Within DFT-PBEsol, Al2AsSb (P-4m2) is found to have an atomic volume of 25.9 A^3/atom.
Within r2SCAN+D4, CuBi2InSe5 (P3m1) (remark: doubtful: so small a gap may close between the k-points) is found to have a calculated bandgap of 0.03 eV.
Cd2ZnSe3 (I-4m2, #119) ((001)-plane biaxial strain: -1%) was studied in Stillinger-Weber (force field), where its atomic volume equals 25.6 A^3/atom.
Within SevenNet-l3i5 (machine-learned potential), BaPbN2C2S2Cl2 (Pm, #6) is found to have an atomic volume of 23.7 A^3/atom.
Within optB86b-vdW, Sn5Ge3O8 (P4mm) (P4mm order with 33% unlike pairs) (remark: doubtful: it includes the strain energy of another functional's geometry) is found to have a formation enthalpy of -1.39 eV per atom.
Within DFT-PBEsol, Ag3Cu3Sn2 (P-6m2, #187) ([1-100] axis strained uniaxially by +2.4%) is found to have an average DOS within approximately ±0.2 eV of the Fermi level of 0.262 states/eV per atom, a strain energy Es of 2.529 meV atom⁻¹ and a uniaxial stress (+ tensile, − compressive) of 2.004 GPa.
Within PBE+D3(BJ), SnPtS4 (P3m1, #156) ((0001)-plane biaxial strain: +1.6%) (remark: doubtful) is found to have a hole eff. mass (directional harmonic avg.) of 1.136 mₑ.
SrCaNi4As4 (C2/m) was studied in SevenNet-0 (machine-learned potential), where its formation enthalpy equals -0.68 eV per atom.
A sheet of SnGeBi4Se8 (+2% biaxial strain in its plane) was studied in vdW-DF-cx (remark: doubtful), where its vacuum work function equals 5.81 eV.
SnSi5C6 (Cm) (-0.75% uniaxial strain along [001]) was studied in DFT-PBE, where its atomic volume equals 11.3 A^3/atom.
Within PET-OMAD-S (machine-learned potential), SnGeSiN4 (Pm) (+4.5% biaxial strain in the (100) plane, other dimensions held) is found to have a strain energy Es of 59.93 meV atom⁻¹ and a ⟨σ∥⟩ (tension positive) of 15.15 GPa.
Within DFT-PBE, Ga2PSb (P-4m2, #115) is found to have an atomic volume of 25.4 A^3/atom.
Within DFT-PBEsol, HfMn (Pm-3m, #221) is found to have a formation enthalpy of -0.14 eV per atom.
Within DFT-PBE, titanium(III) nitride (Fm-3m, #225) (external pressure of 9 GPa) is found to have a bulk modulus B of 315 GPa. When TiN (rock-salt, Fm-3m) at ambient pressure is measured, the bulk modulus is 318 GPa.
Within DFT-PBEsol, Ga5P3As2 (R3m, #160) ([0001] axis strained uniaxially by +1%) is found to have a mean transverse strain ε_trans of -0.180 %.
Within hybrid DFT (HSE06), trirutile lithium hexafluorotitanate ((001)-plane biaxial strain: -1.5%) is found to have a calculated min. direct gap of 6.693 eV.